DFT results

C2CaN2Se2 (C2/c); HSE06; total magnetic moment per atom: 0.00 μ_B/atom
HfO4V (P2/c); r²SCANh (remark: the magnetic order is undecided); total magnetic moment per atom: 0.00 μ_B/atom
CaRuO4 (I41/a); r2SCAN; total magnetic moment per atom: 0.00 μ_B/atom
S2Ta3Te4 (C2/m); r²SCAN+rVV10; total magnetic moment per atom: 0.00 μ_B/atom
K2O4Ru (Pnma); r2SCAN; total magnetic moment per atom: 0.00 μ_B/atom
RbU3O9 (P6/mmm); r2SCAN (remark: the magnetic order is undecided); total magnetic moment per atom: 0.08 μ_B/atom
HfRuGa (P-62m); r2SCAN; total magnetic moment per atom: 0.00 μ_B/atom
CaMg7Zn8Si16As32 (I-4); r²SCANh; total magnetic moment per atom: 0.00 μ_B/atom
C14 Ni3SiW2; r2SCAN (remark: the magnetic order is undecided); total magnetic moment per atom: 0.26 μ_B/atom
Ga15Ge4RuSb8Te4 (Cm); r²SCAN+rVV10; total magnetic moment per atom: 0.00 μ_B/atom
AgBa23O32Sr8 (P4/mmm); r²SCAN0 (remark: the magnetic order is undecided); total magnetic moment per atom: 0.02 μ_B/atom
H3NNaO3P (P63); r2SCAN; total magnetic moment per atom: 0.00 μ_B/atom
AsTe3Y4 (Cmmm); r²SCAN+rVV10; total magnetic moment per atom: 0.00 μ_B/atom
O16ThTi7 (P1); r²SCANh; total magnetic moment per atom: 0.00 μ_B/atom
Ag40BiSb7S32 (Cm); r²SCANh; total magnetic moment per atom: 0.00 μ_B/atom
CaO4Y2 (Cmcm); r2SCAN; total magnetic moment per atom: 0.00 μ_B/atom
KPtSn3 (I4mm); r2SCAN; total magnetic moment per atom: 0.00 μ_B/atom
BS2Tl (R-3m); r2SCAN; total magnetic moment per atom: 0.00 μ_B/atom
Ba3Ir2MgO9 (P63/mmc); r2SCAN; total magnetic moment per atom: 0.00 μ_B/atom
NbNi9Sc2 (P63/mmc); r2SCAN; total magnetic moment per atom: 0.00 μ_B/atom
Bi8CoO32V7 (P1); r2SCAN; total magnetic moment per atom: 0.00 μ_B/atom
Al3BeIr4 (P4/mmm); r2SCAN; total magnetic moment per atom: 0.00 μ_B/atom
SmNiIr (Imma); r2SCAN (remark: 4f moments left out); total magnetic moment per atom: 0.00 μ_B/atom
Ag2Ga2HfZr (P-6m2); r2SCAN; total magnetic moment per atom: 0.00 μ_B/atom
MgN6Ti5 (C2/m); r2SCAN; total magnetic moment per atom: 0.00 μ_B/atom
CoGeO3 (C2/c); r2SCAN; total magnetic moment per atom: 0.00 μ_B/atom
Ba2LaTaO6 (C2/m); r2SCAN; total magnetic moment per atom: 0.00 μ_B/atom
InSr (Cmcm); r2SCAN; total magnetic moment per atom: 0.00 μ_B/atom
Ag6In (R-3); r2SCAN; total magnetic moment per atom: 0.00 μ_B/atom
CuGe2P3 (Cc); HSE06; total magnetic moment per atom: 0.00 μ_B/atom
AsFeHf (Pnma); r2SCAN; total magnetic moment per atom: 0.00 μ_B/atom
WS5 (Cmcm); rev-vdW-DF2; total magnetic moment per atom: 0.00 μ_B/atom